Zn₂HfO₄ [P4₁22]
functional: B3LYP
volume: 12 Å³ per atom

Sc₅Ge₂Te₂ [Cmce]
functional: r2SCAN+rVV10
density: 5.32 g/cm³
energy above competing phases: 25 meV/atom
cohesive energy: 4.92 eV/atom
states at Fermi level: 0.70 per eV per atom

V₅Ge₃ [I4/mcm], (211) facet
functional: r²SCAN
surface energy: 1.9 J/m²

Ni2GeO4 [Fd-3m]
functional: Meep, on r2SCAN+U with the gap of HSE06
wire-grid extinction ratio at 365 nm: 0.0 dB
wire-grid transmittance at 365 nm: 96 %

YMoN₃ [C2/c]
functional: DD-RSH-CAM with spin-orbit coupling
computed excess of the least direct gap over the band gap by DD-RSH-CAM: 0.22 eV

Tb₂SeS [R3m]
functional: r2SCAN with the coupling to phonons
Sommerfeld coefficient γ in r2SCAN: 1.43 mJ/(mol K²)

SnWO4 [Pnna]
functional: HSE06
computed least direct gap: 1.99 eV
computed band gap with spin-orbit coupling: 1.89 eV
lab value: band gap = 1.7 eV (α, orthorhombic); SnWO4 (β, P213): optical gap = 2.91 eV (powder, microcubes)

Dy₄GaS₂ [Cmcm]
functional: r²SCAN
remark: 4f moments left out
magnetic moment: 0.0 μB per atom

BeCdSn₂As₄ [I4̄]
functional: r²SCAN
shear modulus: 34 GPa
Young's modulus: 87 GPa

Mn₄Ir₇Ge₆ [Im3̄m]
functional: r²SCAN
density: 12.80 g/cm³
energy above competing phases: 43 meV/atom
cohesive energy: 5.42 eV/atom
states at Fermi level: 0.32 per eV per atom

Zr₂CoGa₈ [P4/mmm]
functional: r²SCAN
volume: 16 Å³ per atom

GeSiTe₃ [C2/m]
functional: r2SCAN+rVV10
density: 5.11 g/cm³
energy above competing phases: 73 meV/atom
cohesive energy: 3.28 eV/atom